First-principles data

HfWO4 (space group P4/mmm)
functional: PBE
remark: doubtful: it includes the strain energy of another functional's geometry
enthalpy of formation: -2.35 eV/atom

ZnSnO2 (space group P4mm)
functional: PBE+D3(BJ)
remark: without LO-TO splitting
highest optical phonon frequency at Γ: 518 cm⁻¹

In2SSe2 (space group P-3m1), +2% biaxial strain in the (0001) plane, other dimensions held
functional: PET-OMat-S+D3(BJ) (machine-learned potential)
E_strained − E_unstrained: 7.859 meV/atom
mean in-plane stress (negative in compression): 2.469 GPa

Ni8GeSi3 (space group Pm), ε_[001] = -1.2%, uniaxial
functional: PBE
a: 5.125 Å
b: 3.755 Å
lattice constant c: 7.036 Å
theoretical density: 7.683 g cm⁻³
mean nearest-neighbor separation: 2.323 Å
minimum first-shell distance around Ni: 2.268 Å

Ge3Si (space group P-6m2), uniaxial ε_[0001] = +2%, ε⊥ = 0
functional: PBEsol
mean nearest-neighbor separation: 2.434 Å
minimum first-shell distance around Si: 2.401 Å
maximum distance from Si to its first-shell neighbors: 2.433 Å

Ni3CuAl4 (space group R-3m), (0001)-plane biaxial strain: +2%
functional: EAM (force field)
E_strained − E_unstrained: 5.082 meV/atom
mean in-plane stress (negative in compression): 2.830 GPa

InPO4 (space group I41/amd)
functional: HSE06@PBE
computed minimum direct energy gap: 5.072 eV

antiperovskite Sr3SnO (space group Pm-3m), -3% uniaxial strain along [110]
functional: PBE
lowest ω_opt(Γ) (< 0 if imaginary): 65.87 cm⁻¹